Within HSE, the silicon-germanium pair (Si_i–Ge_Si) in Si (charge +1, spin 1/2, about Cs symmetry, nucleus: Si with 6 Si at 2.41 to 2.53 Å, part of the defect and with the most spin) (remark: this charge is never the stable one; the isotropic part lacks core polarization) is found to have an isotropic hyperfine interaction with the ²⁹Si nucleus of -76.1 MHz and an A_dip(²⁹Si) (A∥ = A_iso + 2A_dip) of -29.6 MHz.